Simulation summary

According to r2SCAN+rVV10//rev-vdW-DF2, an adlayer of TaCp on Si-terminated TaSi2(10-12) (1.53 nm² cell) (remark: not checked against measurements; the surface itself rearranges; a forced packing, past saturation; may be too high, as it was run without spin) has an E_f per adsorbate at 4.6 nm⁻² (average, referenced to Ta(s), CH₄(g) and H₂(g)) of 5.52 eV.
At the r2SCAN+rVV10//rev-vdW-DF2 level, SiH adlayer on the Si-terminated MoSi₂(112) surface (tetragonal phase) (1.24 nm² cell) (remark: not checked against measurements; the surface itself rearranges; at best metastable in rev-vdW-DF2) shows an average formation energy per adsorbate with respect to SiH₄ and H₂ gases, 12.1 adsorbates/nm² of -0.11 eV and an average formation energy per adsorbate with respect to SiH₄ and H₂ gases, 12.9 adsorbates/nm² of -0.07 eV.
According to optB88-vdW//rev-vdW-DF2, adsorbed layer of Si atoms on W(110) (1.14 nm² cell) has an average formation energy per adsorbate with respect to SiH₄ and H₂ gases, 0.9 adsorbates/nm² of -1.16 eV, an average formation energy per adsorbate with respect to SiH₄ and H₂ gases, 2.6 adsorbates/nm² of -1.22 eV, an average formation energy per adsorbate with respect to SiH₄ and H₂ gases, 5.3 adsorbates/nm² of -1.14 eV, an average formation energy per adsorbate with respect to SiH₄ and H₂ gases, 10.5 adsorbates/nm² of -0.96 eV, an average formation energy per adsorbate with respect to SiH₄ and H₂ gases, 14.1 adsorbates/nm² of -0.83 eV and an average formation energy per adsorbate with respect to SiH₄ and H₂ gases, 16.7 adsorbates/nm² of -0.69 eV.
At the optB88-vdW//rev-vdW-DF2 level, surface-bound C₂H₅ on the (111) facet of rhodium (1.01 nm² cell) shows an average formation energy per adsorbate with respect to CH₄ and H₂ gases, 7.0 adsorbates/nm² of 1.17 eV, an average formation energy per adsorbate with respect to CH₄ and H₂ gases, 7.9 adsorbates/nm² of 1.36 eV and an average formation energy per adsorbate with respect to CH₄ and H₂ gases, 8.9 adsorbates/nm² of 1.61 eV.
According to r2SCAN+rVV10//rev-vdW-DF2, an adlayer of CH3O on Co(0001) (0.85 nm² cell) (remark: not checked against measurements) has a mean formation energy per adsorbate at 1.2 per nm², referenced to CH₄(g), H₂O(g) and H₂(g) of 0.17 eV, a mean formation energy per adsorbate at 2.4 per nm², referenced to CH₄(g), H₂O(g) and H₂(g) of 0.30 eV, a mean formation energy per adsorbate at 3.5 per nm², referenced to CH₄(g), H₂O(g) and H₂(g) of 0.31 eV, a mean formation energy per adsorbate at 4.7 per nm², referenced to CH₄(g), H₂O(g) and H₂(g) of 0.37 eV, a mean formation energy per adsorbate at 5.9 per nm², referenced to CH₄(g), H₂O(g) and H₂(g) of 0.43 eV and a mean formation energy per adsorbate at 7.1 per nm², referenced to CH₄(g), H₂O(g) and H₂(g) of 0.45 eV.
At the rev-vdW-DF2 level, an adlayer of SiH3 on Pt(111) (1.29 nm² cell) shows an average formation energy per adsorbate with respect to SiH₄ and H₂ gases, 0.8 adsorbates/nm² of -1.25 eV, an average formation energy per adsorbate with respect to SiH₄ and H₂ gases, 1.6 adsorbates/nm² of -1.26 eV, an average formation energy per adsorbate with respect to SiH₄ and H₂ gases, 2.3 adsorbates/nm² of -1.27 eV and an average formation energy per adsorbate with respect to SiH₄ and H₂ gases, 3.1 adsorbates/nm² of -1.28 eV.
According to rev-vdW-DF2, CN adsorbed on Co/Si-terminated CoSi(100) (1.17 nm² cell) (remark: not checked against measurements; the surface itself rearranges; at best metastable in rev-vdW-DF2) has a mean formation energy per adsorbate at 12.8 per nm², referenced to CH₄(g), NH₃(g) and H₂(g) of 3.11 eV.
At the RPBE//rev-vdW-DF2 level, NH-covered Si-terminated Mo₃Si(110) (1.35 nm² cell) (remark: not checked against measurements; the surface itself rearranges) shows an average formation energy per adsorbate with respect to NH₃ and H₂ gases, 11.8 adsorbates/nm² of 0.22 eV, an average formation energy per adsorbate with respect to NH₃ and H₂ gases, 13.3 adsorbates/nm² of 0.31 eV, an average formation energy per adsorbate with respect to NH₃ and H₂ gases, 14.0 adsorbates/nm² of 0.36 eV, an average formation energy per adsorbate with respect to NH₃ and H₂ gases, 14.8 adsorbates/nm² of 0.37 eV, an average formation energy per adsorbate with respect to NH₃ and H₂ gases, 15.5 adsorbates/nm² of 0.42 eV and an average formation energy per adsorbate with respect to NH₃ and H₂ gases, 16.3 adsorbates/nm² of 0.51 eV.
At the rev-vdW-DF2 level, the N-terminated (10-11) surface of ε-phase TaN with a layer of adsorbed Br atoms (1.12 nm² cell) (remark: not checked against measurements) shows a mean reaction energy per adsorbate for forming the adlayer from Br₂(g), at 0.9 nm⁻² of -3.05 eV, a mean reaction energy per adsorbate for forming the adlayer from Br₂(g), at 1.8 nm⁻² of -3.06 eV, a mean reaction energy per adsorbate for forming the adlayer from Br₂(g), at 3.6 nm⁻² of -3.06 eV, a mean reaction energy per adsorbate for forming the adlayer from Br₂(g), at 4.5 nm⁻² of -2.83 eV, a mean reaction energy per adsorbate for forming the adlayer from Br₂(g), at 5.4 nm⁻² of -2.66 eV and a mean reaction energy per adsorbate for forming the adlayer from Br₂(g), at 6.3 nm⁻² of -2.51 eV.
At the optB88-vdW//rev-vdW-DF2 level, a Cp adlayer on Al-terminated Al₃Ti(110) (1.87 nm² cell) (remark: not checked against measurements) shows an average formation energy per adsorbate with respect to CH₄ and H₂ gases, 3.7 adsorbates/nm² of 5.33 eV, an average formation energy per adsorbate with respect to CH₄ and H₂ gases, 4.3 adsorbates/nm² of 5.36 eV and an average formation energy per adsorbate with respect to CH₄ and H₂ gases, 5.4 adsorbates/nm² of 5.89 eV.
At the optB88-vdW//rev-vdW-DF2 level, a CH₃O adsorbate layer on the Al-terminated (110) surface of γ-TiAl (1.37 nm² cell) (remark: not checked against measurements; at best metastable in rev-vdW-DF2; may be far too high, as forms that rebuild the surface were set aside) shows a mean formation energy per adsorbate at 17.5 per nm², referenced to CH₄(g), H₂O(g) and H₂(g) of 1.33 eV.
At the r2SCAN+rVV10//rev-vdW-DF2 level, an adlayer of CH3C on N/Ti-terminated TiN(100) (1.07 nm² cell) (remark: not checked against measurements) shows an average formation energy per adsorbate with respect to CH₄ and H₂ gases, 7.5 adsorbates/nm² of 3.26 eV, an average formation energy per adsorbate with respect to CH₄ and H₂ gases, 8.4 adsorbates/nm² of 3.36 eV, an average formation energy per adsorbate with respect to CH₄ and H₂ gases, 9.3 adsorbates/nm² of 3.50 eV and an average formation energy per adsorbate with respect to CH₄ and H₂ gases, 11.2 adsorbates/nm² of 3.71 eV.
At the optB88-vdW//rev-vdW-DF2 level, a layer of adsorbed CH₃C on β-Mo₂N(001) with mixed Mo/N termination (1.08 nm² cell) (remark: not checked against measurements) shows an average formation energy per adsorbate with respect to CH₄ and H₂ gases, 0.9 adsorbates/nm² of 1.00 eV, an average formation energy per adsorbate with respect to CH₄ and H₂ gases, 1.9 adsorbates/nm² of 1.08 eV, an average formation energy per adsorbate with respect to CH₄ and H₂ gases, 2.8 adsorbates/nm² of 1.15 eV, an average formation energy per adsorbate with respect to CH₄ and H₂ gases, 4.6 adsorbates/nm² of 1.28 eV, an average formation energy per adsorbate with respect to CH₄ and H₂ gases, 5.6 adsorbates/nm² of 1.37 eV and an average formation energy per adsorbate with respect to CH₄ and H₂ gases, 6.5 adsorbates/nm² of 1.57 eV.
According to optB88-vdW//rev-vdW-DF2, layer of Mo adatoms on the Si-terminated (110) surface of Mo₅Si₃ (1.01 nm² cell) (remark: not checked against measurements; at best metastable in rev-vdW-DF2; lies above a mixture of thinner and denser layers in rev-vdW-DF2) has an adlayer formation energy per adsorbate at 15.9/nm², with bulk Mo as the reference state of 0.69 eV.
At the optB88-vdW//rev-vdW-DF2 level, CH₃CH(CH₂)CH₃ adsorbed on Al/Co-terminated CoAl(110) (0.91 nm² cell) (remark: not checked against measurements) shows an average formation energy per adsorbate with respect to CH₄ and H₂ gases, 1.1 adsorbates/nm² of 2.03 eV, an average formation energy per adsorbate with respect to CH₄ and H₂ gases, 2.2 adsorbates/nm² of 1.99 eV, an average formation energy per adsorbate with respect to CH₄ and H₂ gases, 3.3 adsorbates/nm² of 2.01 eV, an average formation energy per adsorbate with respect to CH₄ and H₂ gases, 4.4 adsorbates/nm² of 2.03 eV and an average formation energy per adsorbate with respect to CH₄ and H₂ gases, 5.5 adsorbates/nm² of 2.66 eV.
According to r2SCAN+rVV10//rev-vdW-DF2, CHC adsorbed on Ru/Si-terminated CsCl-type RuSi(110) (0.97 nm² cell) (remark: not checked against measurements) has an average formation energy per adsorbate with respect to CH₄ and H₂ gases, 1.0 adsorbates/nm² of 3.53 eV, an average formation energy per adsorbate with respect to CH₄ and H₂ gases, 2.1 adsorbates/nm² of 3.47 eV, an average formation energy per adsorbate with respect to CH₄ and H₂ gases, 4.1 adsorbates/nm² of 3.43 eV, an average formation energy per adsorbate with respect to CH₄ and H₂ gases, 5.1 adsorbates/nm² of 3.58 eV, an average formation energy per adsorbate with respect to CH₄ and H₂ gases, 6.2 adsorbates/nm² of 3.76 eV and an average formation energy per adsorbate with respect to CH₄ and H₂ gases, 7.2 adsorbates/nm² of 3.93 eV.
According to optB88-vdW//rev-vdW-DF2, H-covered HfN(100) surface with Hf/N termination (atomic H adlayer) (1.03 nm² cell) (remark: not checked against measurements; the program warned about an electronic state) has a mean reaction energy per adsorbate for forming the adlayer from H₂(g), at 1.0 nm⁻² of -0.45 eV, a mean reaction energy per adsorbate for forming the adlayer from H₂(g), at 3.9 nm⁻² of -0.36 eV, a mean reaction energy per adsorbate for forming the adlayer from H₂(g), at 9.7 nm⁻² of -0.31 eV, a mean reaction energy per adsorbate for forming the adlayer from H₂(g), at 11.7 nm⁻² of -0.31 eV, a mean reaction energy per adsorbate for forming the adlayer from H₂(g), at 13.6 nm⁻² of -0.31 eV and a mean reaction energy per adsorbate for forming the adlayer from H₂(g), at 15.6 nm⁻² of -0.31 eV.
According to optB88-vdW//rev-vdW-DF2, F-covered NiSi(111) surface with Ni/Si termination (atomic F adlayer) (1.16 nm² cell) (remark: not checked against measurements; the surface itself rearranges; may be far too high, as forms that rebuild the surface were set aside) has a mean reaction energy per adsorbate for forming the adlayer from F₂(g), at 13.8 nm⁻² of -3.77 eV.
According to rev-vdW-DF2, an adlayer of atomic N on Mo(111) (1.2 nm² cell) has a mean reaction energy per adsorbate for forming the adlayer from N₂(g), at 0.8 nm⁻² of -1.58 eV and a mean reaction energy per adsorbate for forming the adlayer from N₂(g), at 5.8 nm⁻² of -1.61 eV.
According to RPBE//rev-vdW-DF2, P/RhSi(011) with Si termination (MnP-type, b < a < c setting) (1.58 nm² cell) (remark: not checked against measurements) has an average formation energy per adsorbate with respect to PH₃ and H₂ gases, 0.6 adsorbates/nm² of -0.57 eV, an average formation energy per adsorbate with respect to PH₃ and H₂ gases, 2.5 adsorbates/nm² of -0.61 eV, an average formation energy per adsorbate with respect to PH₃ and H₂ gases, 7.6 adsorbates/nm² of -0.33 eV, an average formation energy per adsorbate with respect to PH₃ and H₂ gases, 10.1 adsorbates/nm² of -0.32 eV, an average formation energy per adsorbate with respect to PH₃ and H₂ gases, 12.6 adsorbates/nm² of -0.24 eV and an average formation energy per adsorbate with respect to PH₃ and H₂ gases, 13.9 adsorbates/nm² of -0.19 eV.
At the optB88-vdW//rev-vdW-DF2 level, surface-bound CH₃O on the (111) facet of iridium (1.03 nm² cell) (remark: a forced packing, past saturation) shows a mean formation energy per adsorbate at 11.6 per nm², referenced to CH₄(g), H₂O(g) and H₂(g) of 1.74 eV.
According to RPBE//rev-vdW-DF2, NH-covered Si-terminated CoSi₂(111) (1.12 nm² cell) (remark: not checked against measurements; the surface itself rearranges) has an average formation energy per adsorbate with respect to NH₃ and H₂ gases, 3.6 adsorbates/nm² of 0.33 eV, an average formation energy per adsorbate with respect to NH₃ and H₂ gases, 9.9 adsorbates/nm² of 0.43 eV, an average formation energy per adsorbate with respect to NH₃ and H₂ gases, 10.8 adsorbates/nm² of 0.46 eV, an average formation energy per adsorbate with respect to NH₃ and H₂ gases, 11.7 adsorbates/nm² of 0.48 eV and an average formation energy per adsorbate with respect to NH₃ and H₂ gases, 15.2 adsorbates/nm² of 0.59 eV.
At the optB88-vdW//rev-vdW-DF2 level, an adlayer of Al(CH3) on Al/Ir-terminated IrAl(110) (1.02 nm² cell) (remark: not checked against measurements; the surface itself rearranges; a forced packing, past saturation) shows an E_f per adsorbate at 10.8 nm⁻² (average, referenced to Al(s), CH₄(g) and H₂(g)) of -0.15 eV.
At the optB88-vdW//rev-vdW-DF2 level, surface-bound NH₂ on the (0001) facet of ruthenium (1.02 nm² cell) shows an average formation energy per adsorbate with respect to NH₃ and H₂ gases, 13.8 adsorbates/nm² of -0.04 eV and an average formation energy per adsorbate with respect to NH₃ and H₂ gases, 15.7 adsorbates/nm² of 0.34 eV.
At the RPBE//rev-vdW-DF2 level, an adlayer of ZrCp on Si-terminated ZrSi2(021) (axes c < a < b) (1.53 nm² cell) (remark: not checked against measurements) shows an E_f per adsorbate at 5.2 nm⁻² (average, referenced to Zr(s), CH₄(g) and H₂(g)) of 5.92 eV.
At the rev-vdW-DF2 level, an OH overlayer on the Si-terminated (011) face of IrSi (b < a < c axis setting) (1.57 nm² cell) (remark: not checked against measurements; the surface itself rearranges) shows an average formation energy per adsorbate with respect to H₂O and H₂ gases, 10.2 adsorbates/nm² of -0.72 eV.
At the optB88-vdW//rev-vdW-DF2 level, an adlayer of Cp on Al/Rh-terminated RhAl(110) (1.01 nm² cell) (remark: not checked against measurements; a forced packing, past saturation) shows an average formation energy per adsorbate with respect to CH₄ and H₂ gases, 5.9 adsorbates/nm² of 6.40 eV.
According to RPBE//rev-vdW-DF2, a layer of CHC adsorbed on the scandium/silicon-terminated (010) facet of ScSi (indexed with c < a < b) (1.16 nm² cell) (remark: not checked against measurements) has an average formation energy per adsorbate with respect to CH₄ and H₂ gases, 0.9 adsorbates/nm² of 3.53 eV, an average formation energy per adsorbate with respect to CH₄ and H₂ gases, 1.7 adsorbates/nm² of 3.50 eV, an average formation energy per adsorbate with respect to CH₄ and H₂ gases, 2.6 adsorbates/nm² of 3.60 eV, an average formation energy per adsorbate with respect to CH₄ and H₂ gases, 4.3 adsorbates/nm² of 3.75 eV, an average formation energy per adsorbate with respect to CH₄ and H₂ gases, 5.2 adsorbates/nm² of 3.81 eV and an average formation energy per adsorbate with respect to CH₄ and H₂ gases, 6.0 adsorbates/nm² of 3.86 eV.
At the optB88-vdW//rev-vdW-DF2 level, an adlayer of Cp on Si-terminated tetragonal WSi2(112) (1.66 nm² cell) (remark: not checked against measurements) shows an average formation energy per adsorbate with respect to CH₄ and H₂ gases, 0.6 adsorbates/nm² of 4.74 eV, an average formation energy per adsorbate with respect to CH₄ and H₂ gases, 1.2 adsorbates/nm² of 4.75 eV, an average formation energy per adsorbate with respect to CH₄ and H₂ gases, 1.8 adsorbates/nm² of 4.86 eV, an average formation energy per adsorbate with respect to CH₄ and H₂ gases, 2.4 adsorbates/nm² of 4.87 eV, an average formation energy per adsorbate with respect to CH₄ and H₂ gases, 3.0 adsorbates/nm² of 4.96 eV and an average formation energy per adsorbate with respect to CH₄ and H₂ gases, 3.6 adsorbates/nm² of 4.97 eV.
According to RPBE//rev-vdW-DF2, F-covered NiAl(110) surface with Al/Ni termination (atomic F adlayer) (0.94 nm² cell) (remark: not checked against measurements; lies above a mixture of thinner and denser layers in rev-vdW-DF2) has a mean reaction energy per adsorbate for forming the adlayer from F₂(g), at 4.3 nm⁻² of -3.45 eV, a mean reaction energy per adsorbate for forming the adlayer from F₂(g), at 6.4 nm⁻² of -3.44 eV, a mean reaction energy per adsorbate for forming the adlayer from F₂(g), at 8.5 nm⁻² of -3.43 eV and a mean reaction energy per adsorbate for forming the adlayer from F₂(g), at 10.7 nm⁻² of -3.39 eV.
According to optB88-vdW//rev-vdW-DF2, Si-terminated TiSi(210) (unit cell with b < c < a) with an adsorbed layer of OH (0.97 nm² cell) (remark: not checked against measurements; at best metastable in rev-vdW-DF2; lies above a mixture of thinner and denser layers in rev-vdW-DF2) has an average formation energy per adsorbate with respect to H₂O and H₂ gases, 12.3 adsorbates/nm² of -0.91 eV.
At the optB88-vdW//rev-vdW-DF2 level, CH-covered Al-terminated Al₃Ta(110) (1.4 nm² cell) (remark: not checked against measurements) shows an average formation energy per adsorbate with respect to CH₄ and H₂ gases, 0.7 adsorbates/nm² of 1.36 eV, an average formation energy per adsorbate with respect to CH₄ and H₂ gases, 2.2 adsorbates/nm² of 1.31 eV, an average formation energy per adsorbate with respect to CH₄ and H₂ gases, 4.3 adsorbates/nm² of 1.43 eV and an average formation energy per adsorbate with respect to CH₄ and H₂ gases, 6.5 adsorbates/nm² of 1.52 eV.